DFT results

- W2Rh3Zn(1 1 0) surface (P4/mmm), 5.9 Å film: HSEsol calculated E_gap 0.00 eV
- ScSb3Se6 (Cm), neutral antimony monovacancy (site 1 of 3), 30-atom cell: SCAN+rVV10 (remark: doubtful: the moment doesn't fit the electron count, so bands are partly filled on this k-mesh) total magnetic moment per cell 0.883 μB, maximum local spin moment 0.086 μB
- Mo3VS5Se3 (P3m1), neutral V-on-Mo antisite (site 2 of 3), 36-atom cell, from the pure elements: HSE06+D3(BJ) (remark: doubtful: it includes the strain energy of another functional's geometry) E_form 0.19 eV
- HfPtGe (Pnma), neutral platinum interstitial, 24-atom cell, from the pure elements: rSCAN (remark: doubtful: it includes the strain energy of another functional's geometry) E_form 4.25 eV